Calculations on a germanium-for-molybdenum substitution in 2H-MoSe2 with HSE06 yield a dNN(Ge–Se) at q = -1 of 2.50 angstrom, an off-centre displacement of the Ge atom at charge -1 of 0.07 angstrom, a dNN(Ge–Se) at q = -2 of 2.51 angstrom and an off-centre displacement of the Ge atom at charge -2 of 0.07 angstrom.